Task: estimate the r2SCAN result for an In atom (bonded to 5 O; 2.71 Å from the defect) at interstitial H (charge +1; as a hydroxyl; nearest metals Zn at 2.3 Å, In at 2.7 Å, Zn at 2.7 Å, Zn at 2.8 Å and In at 2.8 Å) in amorphous In-Zn-O with In:Zn = 1:3 (remark: such values missed their lab check, which had only other elements; a learned potential made the glass).
Answer: ¹¹⁵In C_Q 237 MHz and η (EFG) 0.33